DFT results

r2SCAN meta-GGA predicts that In_Hf near the a-HfO2/a-InGaZn4O7 interface (2.6 Å from interface 1 into the amorphous HfO2 layer, 7 O neighbours, Fermi level at the valence-band maximum of amorphous InGaZn4O7, elemental references tetragonal In and hcp Hf) (remark: one site in one model; not checked against measurements) has a formation energy (charge +1) of 6.88 eV and a formation energy (charge 0) of 7.53 eV. optB88-vdW//rev-vdW-DF2 gives HCO adsorbed on Al-terminated NiAl(100) (remark: the same calculation in rev-vdW-DF2 missed its lab check) a formation energy (against CH4(g), H2O(g) and H2(g)) of -0.35 eV. HSE06 (relaxed in HSE06) predicts that interstitial O in amorphous In-Ga-O with an In/Ga atomic ratio of 3/1 (where, in charge state 0, a peroxide bond joins an O bound to Ga (2.07 Å) and In (2.25, 2.61 Å) with an O bound to In (2.05, 2.19 Å), E_F at the conduction band bottom, referenced to half the energy of O2) (remark: a learned potential made the glass; not checked against measurements, and a related check on crystals missed; one site in one model; a lower form of another sort isn't counted) has a formation energy (charge -1) of 0.69 eV. optB88-vdW//rev-vdW-DF2 predicts that CN adsorbed on Si-terminated IrSi(011) (axes b < a < c) precovered with 15.3 Si per nm² (cell cross-section 1.57 nm^2) (remark: the same calculation in rev-vdW-DF2 missed its lab check on clean surfaces; the layer is metastable) has a formation energy (against CH4(g), NH3(g) and H2(g)) of 2.03 eV and a change in adsorption energy from the clean surface (positive if weaker) of -0.24 eV. r2SCAN meta-GGA gives interstitial H near the interface of amorphous Al2O3 on amorphous SiO2 (1.5 Å into the amorphous Al2O3 from interface 1, bonded to 1 O at charge +1, bonded to 2 Al at charge -1, Fermi level at the VBM of amorphous Al2O3, against H2 molecules) (remark: one site in one model; its depth differs with its charge; not checked against measurements) a formation energy (charge +1) of -2.25 eV and a formation energy (charge -1) of 3.60 eV. RPBE//rev-vdW-DF2 gives Ru(cyclo[CCHCHCHCH]) adsorbed on Ru/Si-terminated CsCl-type RuSi(110) precovered with 14.4 Si per nm² (cell cross-section 0.97 nm^2) (remark: the same calculation in rev-vdW-DF2 missed its lab check on clean surfaces; the surface itself rearranges; the layer rearranges into a higher form than its reference, and a lower one may exist; an adsorbed state may be short-lived) a formation energy (against Ru(s), CH4(g) and H2(g)) of 6.33 eV and a change in adsorption energy from the clean surface (positive if weaker) of -1.25 eV. optB88-vdW//rev-vdW-DF2 gives cyclo[CCCHCCH(O)CH] adsorbed on Ir(100) (remark: the same calculation in rev-vdW-DF2 missed its lab check) a formation energy (against H2O(g), CH4(g) and H2(g)) of 7.67 eV. r2SCAN meta-GGA predicts that oxygen vacancy near the HfO2/Ge(001) interface (0.2 Å into the amorphous HfO2 from interface 2, the lower (001) face of Ge against HfO2, at a site bonded to 2 Ge + 1 Hf, Fermi level at the VBM of Ge, against O2 molecules) (remark: one site in one model; includes a wider rearrangement of the stack; not checked against measurements) has a formation energy (charge 0) of 2.81 eV. optB88-vdW//rev-vdW-DF2 predicts that CH2OH adsorbed on Rh(211) precovered with 1.7 (MeCp) per nm² (1.78 nm² cell) (remark: the same calculation in rev-vdW-DF2 missed its lab check on clean surfaces; the layer has a lower arrangement that the search missed) has a formation energy (against CH4(g), H2O(g) and H2(g)) of 0.60 eV. r2SCAN+rVV10//rev-vdW-DF2 predicts that H_ad on the Si-terminated Mo3Si(110) slab already bearing 3.7 N(CH3)2 adsorbates per nm² (cell cross-section 1.35 nm^2) (remark: the same calculation in rev-vdW-DF2 missed its lab check on clean surfaces; the search may have missed a lower arrangement of the layer) has a formation energy (against H2(g)) of -0.18 eV and a change in adsorption energy from the clean surface (positive if weaker) of -0.04 eV. optB88-vdW//rev-vdW-DF2 gives Mo((CH3)3CN)(N(CH3)2)2 adsorbed on Si-terminated Mo5Si3(110) (remark: the same calculation in rev-vdW-DF2 missed its lab check) a formation energy (against Mo(s), CH4(g), NH3(g) and H2(g)) of 4.86 eV. optB88-vdW//rev-vdW-DF2 predicts that Co(CO)2 on Si-terminated CoSi2(111) with 2.7 Co atoms per nm² preadsorbed (cell cross-section 1.12 nm^2) (remark: the same calculation in rev-vdW-DF2 missed its lab check on clean surfaces; the program warned about an electronic state) has a formation energy (against Co(s), CH4(g), H2O(g) and H2(g)) of 2.12 eV and a change in adsorption energy from the clean surface (positive if weaker) of 0.06 eV. RPBE//rev-vdW-DF2 predicts that SiFN(CH3)2* on Si-terminated HfSi(210) (cell axes b < c < a) (remark: the same calculation in rev-vdW-DF2 missed its lab check) has a formation energy (against CH4(g), NH3(g), SiH4(g), HF(g) and H2(g)) of 0.55 eV. RPBE//rev-vdW-DF2 predicts that atomic O adsorbed on Ru(10-15) precovered with 1.2 chd per nm² (1.69 nm² cell, chd: 1,3-cyclohexadiene) (remark: the same calculation in rev-vdW-DF2 missed its lab check on clean surfaces) has a formation energy (against H2O(g) and H2(g)) of -0.49 eV. RPBE//rev-vdW-DF2 predicts that NiCl on the Ni/Si-terminated NiSi(111) surface at an initial Si adatom coverage of 2.6 nm⁻² (cell cross-section 1.16 nm^2) (remark: the same calculation in rev-vdW-DF2 missed its lab check on clean surfaces) has a formation energy (against Ni(s), HCl(g) and H2(g)) of -1.28 eV and a change in adsorption energy from the clean surface (positive if weaker) of 0.34 eV. r2SCAN+rVV10//rev-vdW-DF2 gives Hf(MeCp)2(NH3) adsorbed on Hf/N-terminated HfN(100) (remark: the same calculation in rev-vdW-DF2 missed its lab check; some starts fell apart, so it may be short-lived) a formation energy (against Hf(s), CH4(g), NH3(g) and H2(g)) of 10.97 eV. HISS predicts that interstitial Li near the interface of SiO2 on Si3N4 (3.2 Å into the amorphous SiO2 from interface 2, bonded to 3 O at charge +1, Fermi level at the VBM of amorphous Si3N4, against bcc Li) (remark: one site in one model; a hybrid's energy for a metal is a doubtful reference; not checked against measurements) has a formation energy (charge +1) of -3.93 eV. HISS gives one N atom replacing one O atom in a-InGaZnO4 (O site originally coordinated by two Ga (1.88, 1.96 Å), Zn (2.08 Å) and In (2.28 Å), E_F at the CBM, referenced to ½N2 and ½O2) (remark: a learned potential made the glass; not checked against measurements, and a related check on crystals missed; one site in one model; includes a lasting rearrangement of the glass) a formation energy (charge +1) of 5.83 eV. HISS predicts that an N vacancy near the interface of Al2SiO5 on GaN(0001) (0.8 Å into the GaN from interface 2, the N face, (000-1), of GaN against Al2SiO5, at a site bonded to 3 Ga + 1 Si, Fermi level at the VBM of GaN, against N2 molecules) (remark: one site in one model; not checked against measurements) has a formation energy (charge -1) of 7.49 eV and a formation energy (charge -2) of 12.15 eV. r2SCAN meta-GGA gives V_O near an interface of Al2O3/SiO2/Si(001) (1.4 Å into the amorphous SiO2 from interface 4, the lower (001) face of Si against SiO2, at a site bonded to 2 Si, Fermi level at the VBM of Si, against O2 molecules) (remark: one site in one model; not checked against measurements) a formation energy (charge +1) of 6.75 eV, a formation energy (charge 0) of 5.98 eV and a formation energy (charge -1) of 7.13 eV. r2SCAN meta-GGA predicts that interstitial C near the interface of SiO2 on 4H-SiC(1-100) (6.2 Å into the 4H-SiC from interface 2, bonded to 1 C + 2 Si at charge +2, bonded to 4 Si at charge -2, Fermi level at the VBM of 4H-SiC, against graphite) (remark: one site in one model; the defect moves or rebonds away from this site; not checked against measurements) has a formation energy (charge -2) of 10.79 eV. r2SCAN meta-GGA gives an interstitial O2 molecule in amorphous In-Ga-Zn oxide (In:Ga:Zn = 4:2:3) (at a site beside a void where it rests at charge 0 as a triplet O2 molecule, with O bonded to Zn at 2.32 Å, Zn at 2.37 Å, and O bonded to Zn at 2.23 Å, Fermi level at the conduction band minimum, against O2 gas) (remark: a learned potential made the glass; not checked against measurements, and a related check on crystals missed; without dispersion; one site in one model; includes a lasting rearrangement of the glass) a formation energy (charge -1) of 0.42 eV. RPBE//rev-vdW-DF2 gives a SiClCH3 surface species on C54-TiSi2(131) with Si and Ti in the outermost layer (axis lengths a < b < c) (remark: the same calculation in rev-vdW-DF2 missed its lab check) a formation energy (against CH4(g), SiH4(g), HCl(g) and H2(g)) of -0.89 eV. r2SCAN meta-GGA predicts that an O vacancy near the interface of HfO2 on GaN(0001) (1.5 Å into the amorphous HfO2 from interface 2, the N face, (000-1), of GaN against HfO2, at a site bonded to 3 Hf, Fermi level at the VBM of GaN, against O2 molecules) (remark: one site in one model; the defect moves or rebonds away from this site; not checked against measurements) has a formation energy (charge 0) of 6.03 eV. r2SCAN meta-GGA predicts that a near-interface O vacancy at SiO2 on fully relaxed Si0.25Ge0.75(001) (2.9 Å deep in amorphous SiO2 from interface 2, site coordinated to 2 Si, E_F = 0 measured from the Si0.25Ge0.75 VBM, molecular O2 reference) (remark: one site in one model; not checked against measurements) has a formation energy (charge +2) of 8.96 eV, a formation energy (charge +1) of 8.37 eV and a formation energy (charge 0) of 5.17 eV. r2SCAN meta-GGA predicts that a single H trapped at an O vacancy in amorphous In–Sn–O with an In:Sn cation ratio of 9:1 (site-averaged, Fermi level at the conduction band minimum (n-type limit), ½O2 and ½H2 references) (remark: a learned potential made the glass; not checked against measurements; some of its traps are shallow in r2SCAN, and may ionise in a larger cell; at some sites another trap is over 1 eV lower) has a formation energy (charge -1) of 5.92 eV. rev-vdW-DF2 gives NH2NH adsorbed on (CH3)3CN-precovered Mo(321) with 3.0 (CH3)3CN per nm² (cell cross-section 1.67 nm^2) (remark: this method missed its lab check on clean surfaces; the layer rearranges into a lower form than its reference; the search may have missed a lower arrangement of the layer) a formation energy (against NH3(g) and H2(g)) of -0.01 eV. r2SCAN+rVV10//rev-vdW-DF2 gives Cu(CH3N(CH3)CH2C(CH3)O) adsorbed on Al/Cu-terminated η2-CuAl(001) (axes b < c < a) (remark: the same calculation in rev-vdW-DF2 missed its lab check) a formation energy (against Cu(s), CH4(g), H2O(g), NH3(g) and H2(g)) of 3.93 eV. HSE06 hybrid DFT predicts that interstitially incorporated O close to where the HfO2/SiO2 stack meets a strained Si0.5Ge0.5(001) layer pseudomorphic to Si (0.1 Å into the amorphous SiO2 from interface 1, the upper (001) face of Si0.5Ge0.5 against SiO2, bonded to 2 Si at charge 0, bonded to 2 Si at charge -2, Fermi level at the VBM of Si0.5Ge0.5, against O2 molecules) (remark: one site in one model; the defect moves or rebonds away from this site; not checked against measurements) has a formation energy (charge -2) of -1.04 eV. optB88-vdW//rev-vdW-DF2 gives atomic H adsorbed on Al/Sc-terminated Al3Sc(111) precovered with 2.5 Me-amd per nm² (2.03 nm² cell, Me-amd: N,N'-dimethylacetamidinate) (remark: the same calculation in rev-vdW-DF2 missed its lab check on clean surfaces) a formation energy (against H2(g)) of -0.37 eV. rev-vdW-DF2 gives SiHI2 adsorbed on Si-terminated PtSi(011) (axes b < a < c) carrying 5.1 preadsorbed F per nm² (cell cross-section 1.58 nm^2) (remark: this method missed its lab check on clean surfaces) a formation energy (against HI(g), SiH4(g) and H2(g)) of -1.92 eV and a change in adsorption energy from the clean surface (positive if weaker) of 0.73 eV. RPBE//rev-vdW-DF2 gives Ni(iPr-amd) adsorbed on Al-terminated Ni2Al3(10-11) (iPr-amd: N,N'-diisopropylacetamidinate) (remark: the same calculation in rev-vdW-DF2 missed its lab check) a formation energy (against Ni(s), CH4(g), NH3(g) and H2(g)) of 7.38 eV.